Task: estimate the PBEsol result for LiBiTi2O6 in #146 (+3% equibiaxial strain in (0001), other strain components zero).
Answer: mean electron effective mass 0.96 electron masses

Task: estimate the PBE result for FeZn13 in #12.
Answer: density of states within about 0.4 eV of the Fermi level 0.312 states/eV per atom, spin polarisation near the Fermi level -14.34 % and largest spin moment on one atom 0.831 μB

Task: estimate the vdW-DF-C09 result for Ta6PtAl in P-4m2.
Answer: theoretical band gap 0.00 eV

In experiments on unstrained In2O3 (cubic bixbyite, Ia-3), the band gap is 2.9 eV (indirect).
Q: What does PBE0@PBE give for In2O3 in P3121 (+1% biaxial strain in the (11-20) plane)?
A: The theoretical band gap is 2.06 eV.